DFT results

Within DFT-r2SCAN, In2SeS (No. 31) (-1.6% (001) biaxial strain) is found to have a maximum distance from Se to its first-shell neighbors of 2.665 Å and a perpendicular strain ε⊥ along the (001) normal of 0.551 %.

Within DFT-PBEsol, Cd5S4Se (No. 44) (-1.2% axial strain in the [001] direction) is found to have a maximum distance from Se to its first-shell neighbors of 2.626 Å and a mean transverse strain ε_trans of 0.508 %.